- InSbS2Se (#11): SCAN+rVV10 volume 26 Å³/atom